DFT results

| Compound | System | Method | Remark | Molecular desorption activation energy from the local Arrhenius slope at 250 °C [eV] | log10(ν_des / s⁻¹) for desorption of the intact molecule at 250 °C | Base-10 logarithm of the rate constant for desorption of the intact molecule in s⁻¹ at 150 °C | Base-10 logarithm of the rate constant for desorption of the intact molecule in s⁻¹ at 250 °C | Base-10 logarithm of the rate constant for desorption of the intact molecule in s⁻¹ at 350 °C | Base-10 logarithm of the rate constant for desorption of the intact molecule in s⁻¹ at 450 °C |
|---|---|---|---|---|---|---|---|---|---|
| a-SiO2 with an OH site density of 4.1 sites/nm² | SiHCl3 adsorbed, 1.45 nm² supercell | transition-state theory on r2SCAN+rVV10 | not checked against measurements; one patch of a glass that a learned potential made; the slab has a lower form | 0.51 | 16.0 | 9.9 | 11.1 | 11.8 | 12.4 |